First-principles data

RPBE//r2SCAN+rVV10 gives the reaction N-SiH2(SiH3)* + NH3 → N-SiH2(NH2)* + SiH4 (co-reactant's ligand exchange; following N-H* + Si3H8 → N-SiH2(SiH3)* + SiH4; the grafted Si is bonded to one NH of the surface) on β-Si3N4(0001) with 6.0 NH2 and 6.0 NH per nm² (1.50 nm² cell) (remark: r2SCAN+rVV10 missed its lab check on barriers) an activation barrier (from the adsorbed state) of 1.26 eV, a transition-state energy (relative to the separated reactants) of 1.40 eV, a reverse barrier (from the adsorbed products) of 1.55 eV and an overall barrier (largest rise from any state to a later one, desorption included) of 1.40 eV.
HSE06-D3(BJ)//r2SCAN+rVV10 predicts that the etch step (*O)SiF3 + H2O(g) → *OH + SiF3(OH)(g) (H2O breaking the last Si-O back bond; once the site has reacted with 1 HF) on α-quartz SiO₂(0001) with a surface F density of 9.7 nm⁻² (in-plane cell area of 1.44 nm²) (remark: r2SCAN+rVV10 missed its lab check on barriers) has an activation barrier (from the adsorbed state) of 1.17 eV, a transition-state energy (relative to the separated reactants) of 0.89 eV and a reverse barrier (from the adsorbed products) of 1.19 eV.
HSE06-D3(BJ)//r2SCAN+rVV10 gives the reaction Si-H* + AlMe3 → Si-AlMe2* + CH4 (ligand exchange on a hydrogen-ended surface) on Si(110) slab whose topmost Si atoms each carry one H (simulation cell of area 1.25 nm²) (remark: not checked against measurements) an activation barrier (from the adsorbed state) of 1.12 eV, a transition-state energy (relative to the separated reactants) of 0.57 eV, a reverse barrier (from the adsorbed products) of 1.53 eV and an overall barrier (largest rise from any state to a later one, desorption included) of 1.12 eV.
rev-vdW-DF2//r2SCAN+rVV10 predicts that the ligand transfer F* + CH3COCl → Cl* + CH3COF, which hands Cl to a top Al atom (originally bonded to 3 O and 3 F) on F-terminated α-Al₂O₃(0001) (15.3 F/nm²) (cell area 1.37 nm²) (remark: r2SCAN+rVV10 missed its lab check on barriers; a higher saddle may lie on the way; a surface atom is also pulled from its site; the products lie above the transition state; the saddle covers only part of the step) has an activation barrier (from the adsorbed state) of 1.62 eV and a transition-state energy (relative to the separated reactants) of 1.37 eV.